Calculated properties

* Ac2MgSnO6 in R-3: r2SCAN r2SCAN-calculated ε_inf 4.15
* NaH₂S(SeH) in #26: r2SCAN r2SCAN-calculated ε_inf 3.13
* KAsSe₂ in #15: r2SCAN r2SCAN-calculated ε_inf 6.13
* LiMgCd₃P₃ (lithium magnesium cadmium phosphide) in #8: r2SCAN r2SCAN-calculated ε_inf 9.49
* Ca₂PbBr₆ (calcium lead bromide) in #162: r2SCAN r2SCAN-calculated ε_inf 3.62
* Hg₃S₂F₂ in #199: r2SCAN r2SCAN-calculated ε_inf 5.47
* ReSi₂O₃(PO₄)₃ in #2: r2SCAN r2SCAN-calculated ε_inf 2.73
* LiGaTiS₄ (lithium gallium titanium sulfide) in #82: r2SCAN r2SCAN-calculated ε_inf 5.47
* La₂SeF₄ in #166: r2SCAN r2SCAN-calculated ε_inf 4.09
* SrGeF in #166: r2SCAN r2SCAN-calculated ε_inf 8.43
* CsGaI₄ (cesium gallium iodide) in #121: r2SCAN r2SCAN-calculated ε_inf 3.16
* KSnH3 in Cm: r2SCAN r2SCAN-calculated ε_inf 3.53
* Tl₃OCl in #194: r2SCAN r2SCAN-calculated ε_inf 6.21
* KHgAsO₄ in #43: r2SCAN r2SCAN-calculated ε_inf 3.84
* BaCdSiTe₄ in #82: r2SCAN r2SCAN-calculated ε_inf 7.09
* Sr2ZrO4 in Pbca: r2SCAN r2SCAN-calculated ε_inf 3.84